Crystal & Case & Theory & Remark & C_Q (e²qQ/h) of ¹⁷O [MHz] \\
\hline
a-InGaZnO$_4$ (low density, 5.24 g/cc) & O atom (bonded to 3 Zn; 2.98 Å from the defect) at an O vacancy (charge 0; the missing O was bonded to 1 In, 1 Ga and 1 Zn; nearest metals Ga at 1.5 Å, Zn at 1.7 Å, In at 2.3 Å, Zn at 3.0 Å and Zn at 3.2 Å) & HSE06 on r2SCAN geometries & such values missed their lab check; a learned potential made the glass; the structure isn't a minimum in HSE06; the sign means little, as η is near 1 & 3.32 \\